Simulation summary

Calculations on Ga₄NP₂As (Pmm2, No. 25) with PET-OMat-S (machine-learned potential) yield an atomic volume of 18.9 Å³ per atom.

Calculations on TiRhAg2 (I4/mmm) with PBEsol+DMFT yield a largest screened d-shell local moment in the paramagnetic phase of 0.178 μ_B, a largest instantaneous d-shell magnetic moment of 1.619 μ_B and a quasiparticle mass renormalization of 1.194.